DFT results

MnGa2SbO8 (space group No. 65) / PBEsol / D(E) averaged from about 0.4 eV below to about 0.4 eV above EF 0.261 states/eV per atom / spin polarization ratio near the Fermi energy 72.79 % / largest local magnetic moment (spin contribution) 1.966 μ_B
Sn3GePb10 (space group No. 160) / LDA / D(E) averaged from about 0.4 eV below to about 0.4 eV above EF 0.250 states/eV per atom
Fe2Pd3Au (space group P4/mmm), no spin / OFR2 / D(E) averaged from about 0.4 eV below to about 0.4 eV above EF 1.819 states/eV per atom
U2RhCd8 (space group No. 123) / LDA / D(E) averaged from about 0.4 eV below to about 0.4 eV above EF 1.121 states/eV per atom
NbW2MoTe8 (space group No. 156) / r2SCAN / D(E) averaged from about 0.4 eV below to about 0.4 eV above EF 0.296 states/eV per atom
AgCuHgGeSe4 (space group No. 40), -1.2% [100] uniaxial strain / WC / D(E) averaged from about 0.4 eV below to about 0.4 eV above EF 0.392 states/eV per atom
NpNi2Ge2 (space group No. 139) / PBEsol / D(E) averaged from about 0.4 eV below to about 0.4 eV above EF 1.818 states/eV per atom / largest local magnetic moment (spin contribution) 3.442 μ_B
Gd3SbO3 (space group No. 12) / PBEsol (remark: not the ground state) / D(E) averaged from about 0.4 eV below to about 0.4 eV above EF 1.838 states/eV per atom / spin polarization ratio near the Fermi energy -96.03 % / largest local magnetic moment (spin contribution) 6.818 μ_B
Mn3Pt4Ni (space group No. 65), +2.4% [100] uniaxial strain / r2SCAN / D(E) averaged from about 0.4 eV below to about 0.4 eV above EF 0.567 states/eV per atom / largest local magnetic moment (spin contribution) 3.917 μ_B
LaCoGe (space group P4/nmm), no spin / vdW-DF-cx / D(E) averaged from about 0.4 eV below to about 0.4 eV above EF 0.881 states/eV per atom
Ba2SrCu3In9 (space group No. 42) / r2SCAN+D3(BJ) / D(E) averaged from about 0.4 eV below to about 0.4 eV above EF 0.402 states/eV per atom
Ta3FeCo7Sn (space group No. 160) / SCAN+rVV10 / D(E) averaged from about 0.4 eV below to about 0.4 eV above EF 0.994 states/eV per atom / spin polarization ratio near the Fermi energy -15.36 % / largest local magnetic moment (spin contribution) 2.145 μ_B
Cu2CrSiSe4 (space group Pmn21), +2.4% biaxial strain in the (100) plane / vdW-DF2 / D(E) averaged from about 0.4 eV below to about 0.4 eV above EF 0.390 states/eV per atom / spin polarization ratio near the Fermi energy 97.73 % / largest local magnetic moment (spin contribution) 3.595 μ_B
YPd2Bi (space group No. 221) / WC (remark: doubtful) / D(E) averaged from about 0.4 eV below to about 0.4 eV above EF 0.370 states/eV per atom
Bi2Sn3P6 (space group No. 160) / PBEsol / D(E) averaged from about 0.4 eV below to about 0.4 eV above EF 0.280 states/eV per atom
Ni3Pd3AgBi (space group No. 38), non-spin-polarized / r2SCAN / D(E) averaged from about 0.4 eV below to about 0.4 eV above EF 1.151 states/eV per atom / total energy relative to the FM-initialised calculation 28.87 meV per Ni atom
HfPtVS6 (space group No. 163) / r2SCAN+D3(BJ) (remark: doubtful: the average over energy may be far from the value at the Fermi level itself, and can even change the other way) / D(E) averaged from about 0.4 eV below to about 0.4 eV above EF 0.312 states/eV per atom
Ti3VC2P2 (space group No. 187), P-6m2 configuration, 20% heteroatomic pairs / TM / D(E) averaged from about 0.4 eV below to about 0.4 eV above EF 0.457 states/eV per atom
Hf2TiVO8 (space group No. 25), +0.8% [010] uniaxial strain / r2SCAN / D(E) averaged from about 0.4 eV below to about 0.4 eV above EF 0.130 states/eV per atom / spin polarization ratio near the Fermi energy 99.23 % / largest local magnetic moment (spin contribution) 1.033 μ_B / elastic strain energy 0.651 meV per atom / uniaxial stress (+ tensile, − compressive) 2.248 GPa
Mg2Ta3O8 (space group C2/m) / WC (remark: doubtful: a missing or small moment may come from starting with too little spin, or none) / D(E) averaged from about 0.4 eV below to about 0.4 eV above EF 0.258 states/eV per atom
Mn4FeRu3Ni4In4 (space group P-43m) / HSE06 / D(E) averaged from about 0.4 eV below to about 0.4 eV above EF 0.426 states/eV per atom / spin polarization ratio near the Fermi energy -23.66 % / largest local magnetic moment (spin contribution) 4.203 μ_B
GaAs (space group No. 63), using the InAs cell parameters / HSE06 / D(E) averaged from about 0.4 eV below to about 0.4 eV above EF 0.348 states/eV per atom
Pd6AuCu2Sn3 (space group No. 47), (010) in-plane biaxial strain of -1.5% / optB88-vdW / D(E) averaged from about 0.4 eV below to about 0.4 eV above EF 0.456 states/eV per atom
W5MoN6 (space group No. 156) / r2SCAN+SOC / D(E) averaged from about 0.4 eV below to about 0.4 eV above EF 0.638 states/eV per atom
BaFePtP2 (space group No. 22), -4.5% strain along [110], no Poisson relaxation / r2SCAN / D(E) averaged from about 0.4 eV below to about 0.4 eV above EF 0.567 states/eV per atom / largest local magnetic moment (spin contribution) 2.279 μ_B
Ca3Cu2O4Cl2 (space group I4/mmm) / WC / D(E) averaged from about 0.4 eV below to about 0.4 eV above EF 0.148 states/eV per atom
TaW3Te8 (space group No. 187) / HSE06 (remark: doubtful) / D(E) averaged from about 0.4 eV below to about 0.4 eV above EF 0.177 states/eV per atom
CaPdSn (space group P21/c) / MS0 / D(E) averaged from about 0.4 eV below to about 0.4 eV above EF 0.395 states/eV per atom
ReWCr10 (space group No. 2), under biaxial strain of +3% in the (001) plane, other dimensions fixed / BEEF-vdW / D(E) averaged from about 0.4 eV below to about 0.4 eV above EF 0.983 states/eV per atom
CoRh3Bi4P4 (space group No. 1), (100) in-plane biaxial strain of -3% / PBEsol (remark: doubtful: the average over energy may be far from the value at the Fermi level itself, and can even change the other way) / D(E) averaged from about 0.4 eV below to about 0.4 eV above EF 0.229 states/eV per atom
Ti3MoCo2 (space group No. 164), using the Ti3MoRh2 cell parameters / PBEsol / D(E) averaged from about 0.4 eV below to about 0.4 eV above EF 0.767 states/eV per atom / spin polarization ratio near the Fermi energy 8.77 %
TiPt3S3Te4Se (space group No. 8), (100) in-plane biaxial strain of +0.8% / LDA / D(E) averaged from about 0.4 eV below to about 0.4 eV above EF 0.309 states/eV per atom